First-principles data

A surface W atom (bonded to 2 O and 10 W, and to F of the adsorbate; 1.2 Å below the adsorbate-free surface's top heavy atom) beside reacted MoF6 (split into F5Mo (on O and W) and F (on W)) on W(110), with half a layer of O in threefold hollows (2×1) (coverage 0.88 per nm²) was studied in r2SCAN+rVV10 (remark: other products may be lower), where its W-O bond length (min) equals 2.01 Å, its W-O bond length (max) equals 2.12 Å, its shortest W-W bond distance equals 2.69 Å, its max. W-W bond distance equals 3.29 Å and its surface–adsorbate W–F bond length equals 2.36 Å.